DFT results

formula & system & functional & remark & result \\
\hline
HfO2/SiO2 gate stack on Si0.75Ge0.25(001) biaxially strained to Si & Si atom (bonded to 3 Si at 2.30 to 2.33 Å; 2.6 Å from the defect's centre; 4.6 Å into the Si0.75Ge0.25 from the Si0.75Ge0.25/SiO2 interface at the channel's upper face) at C on Si's site with added H (charge -1; 3.0 Å into the Si0.75Ge0.25 from the Si0.75Ge0.25/SiO2 interface at the channel's upper face) in a stack & HSE06 ΔSCF & atoms' shifts narrowly missed their lab check; one small model of the interface; the alloy is an ordered stand-in; the frozen core made Si's shifts 12% too large in test molecules & ΔE_B(Si 2p) relative to the same atom in the defect-free system -1.63 eV \\
AlN(0001), with OH on three in four of the top Al atoms and H2O on the rest, after adsorbing 2.0 HCl per nm² & removal of one surface atom as NH3(g), 1.00 nm² cell & HSE06//r2SCAN+rVV10 & not checked against measurements; a rebuilt layer, which a real surface needn't reach; an upper bound; the polar slab has an unscreened field; the starting surface has a lower form & E_rem, lowest value among the sites found, any ligands sourced from the surface 2.93 eV \\